{"compound": "dissociation of SiH2N(C(CH3)(NCH3))(CH3)* into SiHN(C(CH3)(NCH3))(CH3)* and H* on Co/Si-terminated CoSi2(110)", "method": "RPBE//rev-vdW-DF2", "forward barrier Ea,fwd, referenced to the adsorbed reactant [eV]": 0.13}